| crystal | space group | system | method | result |
|---|---|---|---|---|
| C15 CaNi2 | Fd-3m, cubic | - | DFT-PBE | D(E) averaged from about 0.2 eV below to about 0.2 eV above EF 0.923 states/eV per atom |
| silicon carbide | P-6m2, hexagonal | - | GFN1-xTB (tight binding) | D(E) averaged from about 0.2 eV below to about 0.2 eV above EF 0.402 states/eV per atom; average Fermi velocity 5.713 10⁵ m/s; energy relative to zinc blende 1372 meV/atom |
| AlB2-type hafnium diboride | P6/mmm, hexagonal | -2.4% [0001] uniaxial strain | DFT-r2SCAN | D(E) averaged from about 0.2 eV below to about 0.2 eV above EF 0.102 states/eV per atom; ħω_p (directional average) 4.780 eV; basal-plane Drude plasma energy ħω_p 4.897 eV; c-axis Drude plasma frequency 4.535 eV; mean ρ0 × λ over crystal directions 22.11 10⁻¹⁶ Ω m²; (ρλ)_ab 20.85 10⁻¹⁶ Ω m² |
| MnP-type IrSi | Pnma | - | DFT-PBE | D(E) averaged from about 0.2 eV below to about 0.2 eV above EF 0.365 states/eV per atom |